Calculations on Cu at the (11-21)[1-100] symmetric tilt grain boundary in hcp Ru (substituting for Ru, 1.19 solute atoms per nm²) with DFT (r2SCAN) yield a shortest Cu-Ru distance of 2.53 Å, a Bader charge of the Cu solute of 0.06 e and an expansion normal to the boundary, relative to the clean one of -0.01 Å. Calculations on Cu substituting for Al at the Σ3 (111)[1-10] symmetric tilt grain boundary in CsCl-type RuAl (3.24 solute atoms per nm²) with DFT (r2SCAN) yield a shortest Cu-Ru distance of 2.64 Å, a shortest Cu-Al distance of 3.08 Å, a Bader charge of the Cu solute of 0.09 e and an expansion normal to the boundary, relative to the clean one of -0.02 Å.